Computed values

bixbyite Y2O3, Cl_O center, charge 0, spin 1/2, about C1 symmetry, nucleus: Y with 6 O at 2.23 to 2.37 Å, 3.54 Å from the atom with the most spin | PBEsol on HSE06 geometries | integrated spin magnetization in the atom's Voronoi volume: 0.132 electrons